DFT results

compound & system & method & remark & result \\
\hline
amorphous TiO$_2$ film surface with an areal OH density of 4.1/nm² & reaction [C5H5N]H* + HfCl4 → [C5H5N]HfCl3* + HCl at a full inhibitor layer of pyridine (bound by pyridine + H* → C5H6N*; 1.4 per nm²), less one molecule per cell,, 10 Pa gas pressure, 1.46 nm² cell & transition-state theory on rev-vdW-DF2//r2SCAN+rVV10 & not checked against measurements; one patch of a glass that a learned potential made; with estimated vibrations & log10 of the rate constant of the reaction from the adsorbed state in s⁻¹ (250 °C) -13.1 \\
Si(110), with one H on each top Si atom & reaction Si-H* + SiMe3(NMe2) → Si-NMe2* + SiHMe3 (SiMe3(NMe2) = (dimethylamino)trimethylsilane), 1.25 nm² cell, gas at 10 Pa & transition-state theory on HSE06-D3(BJ)//r2SCAN+rVV10 & r2SCAN+rVV10 missed its lab check on sticking probabilities; with estimated vibrations & log10 of the rate constant of the reaction from the adsorbed state in s⁻¹ (250 °C) -12.7 \\
clean Cu(111) surface & reaction [C4H9O3P]H* + Hf(MeCp)2Me(OMe) → [C4H9O3P]Hf(MeCp)2(OMe)* + CH4 (Hf(MeCp)2Me(OMe) = methoxo(methyl)bis(methylcyclopentadienyl)hafnium) at a full inhibitor layer of butylphosphonic acid (bound by BuPO3H2 → PC4H10O3* + ½ H2; 5.4 per nm²), 10 Pa gas pressure, 1.48 nm² cell & transition-state theory on rev-vdW-DF2//r2SCAN+rVV10 & not checked against measurements; from a constrained structure, not a true saddle; with estimated vibrations & log10 of the rate constant of the reaction from the adsorbed state in s⁻¹ (250 °C) -35.8 \\
bare TiN(100) & reaction imidazole → N2C3H3* + H* (by N-H scission, with the H going to the surface's N), 1.16 nm² cell, gas at 10 Pa & transition-state theory on rev-vdW-DF2//r2SCAN+rVV10 & this method missed its lab check on sticking probabilities; its electronic state is in doubt; with estimated vibrations & log10 of the rate constant of the reaction from the adsorbed state in s⁻¹ (250 °C) 5.2 \\
β-Si$_3$N$_4$(0001) with mixed OH/NH termination (6.0 and 6.0 groups per nm², respectively) & reaction N-H* + Hf(NMe2)4 → N-Hf(NMe2)3* + HNMe2 (Hf(NMe2)4 = tetrakis(dimethylamido)hafnium) at a full inhibitor layer of bis(dimethylamino)dimethylsilane (bound by SiMe2(NMe2)2 + H* → SiC4H12N* + C2H7N; 2.0 per nm²), 10 Pa gas pressure, 1.50 nm² cell & transition-state theory on rev-vdW-DF2//r2SCAN+rVV10 & not checked against measurements; a surface atom is drawn up, over an unknown barrier; from a constrained structure, not a true saddle; other bonds change too; the slab has a lower form; with estimated vibrations & log10 of the rate constant of the reaction from the adsorbed state in s⁻¹ (250 °C) -36.7 \\
bare W(110) & reaction Hthd → thd* + H* (by O-H scission; Hthd = 2,2,6,6-tetramethyl-3,5-heptanedione (enol)), 1.48 nm² cell, gas at 10 Pa & transition-state theory on rev-vdW-DF2//r2SCAN+rVV10 & this method missed its lab check on sticking probabilities; with estimated vibrations & log10 of the rate constant of the reaction from the adsorbed state in s⁻¹ (250 °C) 5.3 \\
amorphous SiO$_2$ film surface with an areal OH density of 4.1/nm² & reaction O-[C2H6ClSi]* + Ru(EtCp)2 → O-Ru(EtCp)* + [C2H6ClSi]EtCp (Ru(EtCp)2 = bis(ethylcyclopentadienyl)ruthenium) at a full inhibitor layer of dichlorodimethylsilane (bound by SiMe2Cl2 + H* → SiC2H6Cl* + HCl; 2.8 per nm²), less one molecule per cell,, 10 Pa gas pressure, 1.45 nm² cell & transition-state theory on HSE06-D3(BJ)//r2SCAN+rVV10 & not checked against measurements; from a constrained structure, not a true saddle; one patch of a glass that a learned potential made; the slab has a lower form; with estimated vibrations & log10 of the rate constant of the reaction from the adsorbed state in s⁻¹ (250 °C) -19.5 \\
amorphous Al$_2$O$_3$ film surface with an areal OH density of 7.2/nm² & reaction O-H* + MoOCl4 → O-MoOCl3* + HCl at a full inhibitor layer of butylphosphonic acid (bound by BuPO3H2 + OH* → PC4H10O3* + H2O; 5.4 per nm²), less one molecule per cell,, 10 Pa gas pressure, 1.11 nm² cell & transition-state theory on HSE06-D3(BJ)//r2SCAN+rVV10 & not checked against measurements; from a constrained structure, not a true saddle; one patch of a glass that a learned potential made; the reference layer relaxed to a lower form; the slab has a lower form; the true top may be higher; with estimated vibrations & log10 of the rate constant of the reaction from the adsorbed state in s⁻¹ (400 °C) -2.2 \\
bare Pt(111) & reaction Si(nPr)(OMe)3 → Si(nPr)(OMe)2* + OMe* (Si(nPr)(OMe)3 = trimethoxy(propyl)silane), 1.07 nm² cell, gas at 10 Pa & transition-state theory on optB88-vdW//r2SCAN+rVV10 & r2SCAN+rVV10 missed its lab check on sticking probabilities; its electronic state is in doubt & log10 of the rate constant of the reaction from the adsorbed state in s⁻¹ (250 °C) 2.7 \\
amorphous HfO$_2$ film surface with an areal OH density of 6.7/nm² & reaction [C2H5S]* + HfCl4 → Cl* + [C2H5S]HfCl3 at a full inhibitor layer of ethanethiol (bound by EtSH + OH* → C2H5S* + H2O; 3.3 per nm²), 10 Pa gas pressure, 1.19 nm² cell & transition-state theory on HSE06-D3(BJ)//r2SCAN+rVV10 & not checked against measurements; from a constrained structure, not a true saddle; one patch of a glass that a learned potential made; the constraint may raise the top; the products lie above the transition state; with estimated vibrations & log10 of the rate constant of the reaction from the adsorbed state in s⁻¹ (250 °C) 4.0 \\
monoclinic ZrO$_2$($\bar{1}$11), hydroxylated (4.5 bridging OH per nm²) & reaction MoCl5 → MoCl4* + Cl* at a full inhibitor layer of butylphosphonic acid (bound by BuPO3H2 + OH* → PC4H10O3* + H2O; 4.5 per nm²), less one molecule per cell,, 10 Pa gas pressure, 1.33 nm² cell & transition-state theory on optB88-vdW//r2SCAN+rVV10 & not checked against measurements; an unconfirmed saddle; the reference layer relaxed to a lower form; with estimated vibrations & log10 of the rate constant of the reaction from the adsorbed state in s⁻¹ (400 °C) -0.7 \\
NH$_2$/NH$_3$-terminated AlN(0001), with NH$_2$ on 3/4 and NH$_3$ on 1/4 of the topmost Al atoms & reaction N-H* + MoOF4 → N-MoF4(OH)*, 10 Pa gas pressure, 1.00 nm² cell & transition-state theory on HSE06-D3(BJ)//r2SCAN+rVV10 & r2SCAN+rVV10 missed its lab check on sticking probabilities; a lower path may exist; includes a surface proton's move; other bonds change too; the polar slab has an unscreened field; with estimated vibrations & log10 of the rate constant of the reaction from the adsorbed state in s⁻¹ (250 °C) 7.1 \\
clean Mo(110) surface & reaction MoCl5 → MoCl4* + Cl* at a full inhibitor layer of methanesulfonic acid (bound by MeSO3H → CH3SO3* + ½ H2; 5.9 per nm²), less one molecule per cell,, 10 Pa gas pressure, 1.54 nm² cell & transition-state theory on rev-vdW-DF2//r2SCAN+rVV10 & not checked against measurements; a higher saddle may lie on the way; an unconfirmed saddle; each molecule is taken to wait as the bound ion; the adsorbed precursor is ionized, so this holds only at about one per cell; the reference layer relaxed to a lower form; with estimated vibrations & log10 of the rate constant of the reaction from the adsorbed state in s⁻¹ (400 °C) -5.7 \\
clean Ru(0001) surface & reaction [C2H5O]* + HfCp(NMe2)3 → NMe2* + [C2H5O]Hf(C5H5)(NMe2)2 (HfCp(NMe2)3 = (cyclopentadienyl)tris(dimethylamido)hafnium) at a full inhibitor layer of ethanol (bound by EtOH → C2H5O* + ½ H2; 5.7 per nm²), 10 Pa gas pressure, 1.57 nm² cell & transition-state theory on optB88-vdW//r2SCAN+rVV10 & not checked against measurements; a lower path may exist; an inhibitor lifts off the surface, over an unknown barrier; from a constrained structure, not a true saddle; with estimated vibrations & log10 of the rate constant of the reaction from the adsorbed state in s⁻¹ (250 °C) -6.7 \\
wz-CoO(0001) with 5.7 bridging OH nm⁻², as a model of the native oxide on cobalt & reaction Ru(EtCp)2 → Ru(EtCp)* + EtCp* (Ru(EtCp)2 = bis(ethylcyclopentadienyl)ruthenium), 10 Pa gas pressure, 1.40 nm² cell & transition-state theory on rev-vdW-DF2//r2SCAN+rVV10 & this method missed its lab check on sticking probabilities; a lower path may exist; the saddle covers only part of the step; this method nearly closes the oxide's gap; with estimated vibrations & log10 of the rate constant of the reaction from the adsorbed state in s⁻¹ (250 °C) -7.6 \\
amorphous WO$_3$ with 4.1 OH/nm² (model of the native oxide on W) & reaction Hf(NMe2)4 → Hf(NMe2)3* + NMe2* (Hf(NMe2)4 = tetrakis(dimethylamido)hafnium), 10 Pa gas pressure, 1.46 nm² cell & transition-state theory on rev-vdW-DF2//r2SCAN+rVV10 & this method missed its lab check on sticking probabilities; a lower path may exist; one patch of a glass that a learned potential made; with estimated vibrations & log10 of the rate constant of the reaction from the adsorbed state in s⁻¹ (250 °C) 8.0 \\
amorphous Ta$_2$O$_5$ film surface with an areal OH density of 4.7/nm² & reaction O-[C4H12NSi]* + MoO2Cl2 → O-MoOCl2(O[C4H12NSi])* at a full inhibitor layer of bis(dimethylamino)dimethylsilane (bound by SiMe2(NMe2)2 + H* → SiC4H12N* + C2H7N; 3.1 per nm²), 10 Pa gas pressure, 1.27 nm² cell & transition-state theory on optB88-vdW//r2SCAN+rVV10 & not checked against measurements; one patch of a glass that a learned potential made; the slab has a lower form; with estimated vibrations & log10 of the rate constant of the reaction from the adsorbed state in s⁻¹ (400 °C) -3.9 \\
Si$_{0.5}$Ge$_{0.5}$(100)-(2×1):Cl (1 Cl per dimer atom) & reaction AsH3 → AsH2* + H*, 10 Pa gas pressure, 1.22 nm² cell & transition-state theory on HSE06-D3(BJ)//r2SCAN+rVV10 & r2SCAN+rVV10 missed its lab check on sticking probabilities; one random arrangement of the alloy; with estimated vibrations & log10 of the rate constant of the reaction from the adsorbed state in s⁻¹ (250 °C) -3.6 \\
a-Si$_2$N$_2$O with NH$_2$, OH and NH surface densities of 1.7, 3.4 and 3.4 nm⁻² & reaction O-H* + PH3 → O-PH2* + H2, 10 Pa gas pressure, 1.18 nm² cell & transition-state theory on HSE06-D3(BJ)//r2SCAN+rVV10 & r2SCAN+rVV10 missed its lab check on sticking probabilities; its edge-sharing tetrahedra may be unusually reactive; one patch of a glass that a learned potential made; the slab has a lower form; with estimated vibrations & log10 of the rate constant of the reaction from the adsorbed state in s⁻¹ (250 °C) -15.0 \\
OH-functionalized 4H-SiC(0001) with one group on each top-layer Si atom & reaction O-H* + MoO2Cl2 → O-MoOCl2(OH)*, 10 Pa gas pressure, 0.98 nm² cell & transition-state theory on rev-vdW-DF2//r2SCAN+rVV10 & this method missed its lab check on sticking probabilities; a higher saddle may lie on the way; a lower path may exist; an unconfirmed saddle; on the hexagonally stacked one of this polytype's two terraces; with estimated vibrations & log10 of the rate constant of the reaction from the adsorbed state in s⁻¹ (250 °C) -3.4 \\